Computed values

Within r²SCAN, an O atom (bonded to 1 In, 1 Ga and 1 Zn; 1.75 Å from the defect) at an O vacancy holding two H (charge 0; as one H on metal and a hydroxyl; the missing O was bonded to 3 In; nearest metals In at 2.0 Å, In at 2.1 Å, In at 2.3 Å, Zn at 3.0 Å and Zn at 3.2 Å) in amorphous InGaZnO<sub>4</sub> (a-InGaZnO<sub>4</sub>) (remark: such values missed their lab check; a learned potential made the glass; it may ionize in a larger cell; includes a lasting rearrangement of the glass) is found to have a quadrupole coupling C_Q of ¹⁷O of 3.90 MHz and a field-gradient asymmetry η of 0.85.